Simulation summary

a shorted capacitor of polar (Pca21) HfO2 (111) between Al(111) electrodes, 6 cation planes thick, fcc Al strained to fit the film, abrupt single-domain model, polarization counted from cubic fluorite by r²SCAN+rVV10 (remark: this method missed its lab check; includes any change in the interface's bonding) → change in the electron barrier on polarization switching (pointing away from the electrode minus toward it) -0.17 eV, change in the electron barrier on polarization switching (pointing away from the electrode minus toward it, scaled to a thick film) -0.16 eV, effective screening length -0.021 Å
aluminium nitride, H-for-N substitution, defect charge of +2 by PBEsol → distance from H to Al (the 3 nearest Al) 2.02 Å, stretching force constant between H and Al (the 3 nearest Al) -0.5 eV/Å², distance from H to Al (the 4th nearest Al) 2.54 Å, stretching force constant between H and Al (the 4th nearest Al) -0.9 eV/Å²